CH2CHC adsorbed on Mo(110); rev-vdW-DF2; minimum bond length from adsorbed-species carbon to surface molybdenum 2.08 Å; minimum bond length from adsorbed-species hydrogen to surface molybdenum 2.05 Å; longest C-C bond length in the adsorbate 1.46 Å; largest C-H bond length inside the adsorbate 1.15 Å